| Formula | Space group | System | Functional | Formation energy of interstitial H⁺ at the valence-band top, from H2 gas [eV] |
|---|---|---|---|---|
| CaCd3S4 | Pm-3m, #221 | H interstitial (H_i) | r²SCAN, against HSE06's band edges | 0.24 |
| orthorhombic CaTiO3 | Pnma, #62 | H interstitial (H_i) | r²SCAN, against HSE06's band edges | -1.75 |
| OsGaAl | Fdd2, #43 | H interstitial (H_i) | r²SCAN, against HSE06's band edges | 1.24 |